{"compound": "NaAlSiSe4", "space_group": "I-4", "method": "PBEsol", "Debye temperature from elastic constants [K]": 202.5}